We ran PET-MAD-S 1.6 (machine-learned potential) on Zr3Hf3Ge2N (#162) (superlattice period 2 + 2) and found that its G_VRH is 48.61 GPa, its Young's modulus (Voigt–Reuss–Hill average) is 126.3 GPa, its elastic stiffness coefficient c11 is 169.2 GPa, its elastic stiffness coefficient c12 is 58.83 GPa, its elastic stiffness coefficient c13 is 70.72 GPa and its elastic stiffness coefficient c33 is 212.8 GPa.
We ran SevenNet-l3i5 (machine-learned potential) on Au2SrBaP2 (#25) (superlattice period 2 + 2) and found that its G_VRH is 17.13 GPa, its Young's modulus (Voigt–Reuss–Hill average) is 46.39 GPa, its νH is 0.354, its vL (polycrystal) is 3.190 km s⁻¹, its aggregate shear-wave velocity VS is 1.517 km s⁻¹ and its ΘD (elastic) is 173.0 K.
When FeMnTa8P2 (#83) (superlattice period 2 + 2) is calculated with MACE-MPA-0 (machine-learned potential), the G_VRH is 96.39 GPa, the Young's modulus (Voigt–Reuss–Hill average) is 257.9 GPa, the νH is 0.338, the vL (polycrystal) is 5.258 km s⁻¹, the aggregate shear-wave velocity VS is 2.603 km s⁻¹ and the ΘD (elastic) is 346.9 K.
We ran PET-OMat-S (machine-learned potential) on Cu2TlInSe4 (I-4) (1 + 1 superlattice) and found that its G_VRH is 19.02 GPa, its Young's modulus (Voigt–Reuss–Hill average) is 50.60 GPa, its largest normal-mode wavenumber at the simulation cell's Brillouin-zone center is 188.6 cm⁻¹, its νH is 0.330, its vL (polycrystal) is 3.510 km s⁻¹ and its aggregate shear-wave velocity VS is 1.767 km s⁻¹.